DFT results

Within r2SCAN meta-GGA, Be2Zn2SeS3 (C2) is found to have a mean distance from the Be site to its 4 nearest neighbours of 2.153 Å.
Be₂Zn₄S₂TeSe₃ (C2, No. 5) was studied in r2SCAN meta-GGA, where its mean distance from the Be site to its 4 nearest neighbours equals 2.247 Å.
CdBeSSe (Cm) was studied in r2SCAN meta-GGA, where its mean distance from the Be site to its 4 nearest neighbours equals 2.238 Å.
BeZn₅S₄Te₂ (Cm, No. 8) was studied in r2SCAN meta-GGA, where its mean distance from the Be site to its 4 nearest neighbours equals 2.231 Å.
BeZn3Se2STe (Cm) was studied in HSE06 hybrid DFT, where its mean distance from the Be site to its 4 nearest neighbours equals 2.291 Å.